Computed values

Within PBEsol, LaOH in #129 is found to have a calculated widest gap near the Fermi level of 2.224 eV and a calculated gap between filled and empty levels of 2.224 eV.
A neutral Li interstitial in Ba2LaTaO6 in R-3 (30-atom cell) was studied in r2SCAN+rVV10, where its calculated widest gap near the Fermi level equals 4.238 eV and its calculated gap between filled and empty levels equals 0.000 eV.
A neutral vacancy on the Pb sublattice (V(Pb)) (site 1 of 2) in CsTlPb₂F₆ in #146 (supercell size: 30 atoms) was studied in HSE06@PBE, where its calculated widest gap near the Fermi level equals 2.704 eV and its calculated gap between filled and empty levels equals 1.569 eV.
A neutral vacancy on the Te sublattice (V(Te)) (3-fold site) in a sheet of ordered Bi₂Te₁.₅Se₁.₅ (supercell size: 20 atoms) was studied in PBE, where its calculated widest gap near the Fermi level equals 0.482 eV and its calculated gap between filled and empty levels equals 0.482 eV.